{"compound": "orthorhombic BiSbSe3", "space_group": "Pnma", "system": "Se-site Cl (ClSe)", "method": "the study of a defect in HSE06 (with r²SCAN+rVV10's lattice and size correction)", "defect's acceptor level by HSE06, above the valence-band top [eV]": 1.36, "defect's deepest level by HSE06, from the nearer band edge [eV]": 0.08, "Cl's donor level below the conduction-band bottom, by HSE06 [eV]": 0.08}
{"compound": "BaSm4Si3O12Se", "space_group": "P63", "method": "r2SCAN meta-GGA", "volume [Å³ per atom]": 14.0}
{"compound": "(131) monoclinic Y5ScN6 surface", "space_group": "C2/m", "method": "r²SCAN+rVV10", "semilocal electron affinity [eV]": 2.97, "semilocal ionisation energy [eV]": 3.47}
{"compound": "rhombohedral Y3ScO6", "space_group": "R-3", "method": "HSE06 with spin-orbit coupling where it matters, over all directions", "electron effective mass [electron masses]": 0.54}
{"compound": "GaZr4N3", "space_group": "P63/mmc", "system": "interstitial Mg", "method": "r2SCAN meta-GGA", "remark": "with one Ga atom pushed out of its site, with the framework broken", "binding energy of one added Mg atom [eV]": -0.87}
{"compound": "(10-10) NiAs-type PtSn surface", "method": "RPBE", "surface energy [J/m²]": 0.73}
{"compound": "WC-type TaN", "method": "r2SCAN meta-GGA", "density [g/cm³]": 15.03, "energy above competing phases [meV/atom]": 20, "cohesive energy [eV/atom]": 7.67, "states at Fermi level [per eV per atom]": 0.03, "measured": "TaN (hexagonal, P-62m): cohesive energy 7.8 eV per atom (atomization enthalpy at 298 K, thermochemical cycle); TaN (phase not stated): density 13.7 g/cm³"}
{"compound": "triclinic MgGaF5", "space_group": "P-1", "method": "r2SCAN meta-GGA", "bulk modulus [GPa]": 81}
{"compound": "(130) orthorhombic Ca3Ni2Ga9 surface", "space_group": "Immm", "system": "no spin", "method": "r²SCAN+rVV10", "surface energy [J/m²]": 1.19}
{"compound": "rhombohedral Ca2AsI", "space_group": "R-3m", "method": "r2SCAN meta-GGA", "density [g/cm³]": 3.77, "energy above competing phases [meV/atom]": -45, "cohesive energy [eV/atom]": 3.72}
{"compound": "orthorhombic LiSr2Ge3", "space_group": "Pnnm", "method": "r2SCAN meta-GGA", "volume [Å³ per atom]": 25.3}
{"compound": "BaCu2O2", "space_group": "I41/amd", "system": "(100) surface", "method": "r2SCAN meta-GGA", "ionization energy [eV]": 3.41}